First-principles data

According to PBEsol on r2SCAN+rVV10 geometries, a freestanding HfO₂ membrane with (001) faces and 6 cation layers, derived from the tetragonal P42/nmc polymorph (planes indexed using lattice constants 3.6, 3.6, 5.2 Å, after adsorption of 1 H₂O on each face of the 25 Å² cell) (remark: the same calculation in r2SCAN+rVV10 missed its lab check; the film left that phase as it relaxed, and what it became depends on the search) has an energy change from the bare film (per H2O taken up, negative if favorable) of -2.146 eV. At the r2SCAN on r2SCAN+rVV10 geometries level, a freestanding Hf₀.₅Zr₀.₅O₂ membrane with (110) faces and 2 cation layers, derived from the tetragonal P42/nmc polymorph (3.6 x 3.6 x 5.2 Å reference cell for hkl, interleaved Hf and Zr planes, top and bottom surfaces each with 2 H₂O adsorbed per 26 Å² cell) (remark: the same calculation in r2SCAN+rVV10 missed its lab check; the bare film was held to its symmetry) shows an energy change from the bare film (per H2O taken up, negative if favorable) of -2.680 eV. At the LDA on r2SCAN+rVV10 geometries level, an unsupported 6-cation-layer (001) slab cleaved from ferroelectric o-ZrO₂ (Pca21) (polar axis [001], 2 × (O → NH) per side per 27 Å², surfaces named by the polarization before relaxation) (remark: not checked against measurements; the film left that phase as it relaxed, and what it became depends on the search; rough, as the bare film leaves this phase) shows an energy change from the bare film (per O replaced by NH, taking up NH3 and giving off H2O, negative if favorable) of 0.926 eV.